Computed values

Rh5Cu3 (Cmmm), keeping the Pt5Cu3 lattice by LDA -> density of electronic states g(E) within roughly 0.2 eV on either side of the Fermi level 1.592 states/eV per atom
CrTi2MoN4 (R3m), on the lattice of CrTi2ZrN4 by OFR2 -> density of electronic states g(E) within roughly 0.2 eV on either side of the Fermi level 0.474 states/eV per atom, spin polarization near the Fermi level 3.69 %, largest atomic spin magnetic moment 2.347 Bohr magnetons
Th2FeSnN2As2 (P-4m2) by r²SCAN -> density of electronic states g(E) within roughly 0.2 eV on either side of the Fermi level 0.199 states/eV per atom, spin polarization near the Fermi level -48.12 %, largest atomic spin magnetic moment 2.892 Bohr magnetons
Hf3B4 (Immm), pressurized to 10 GPa by LDA (remark: doubtful: the average over energy may be far from the value at the Fermi level itself, and can even change the other way) -> density of electronic states g(E) within roughly 0.2 eV on either side of the Fermi level 0.393 states/eV per atom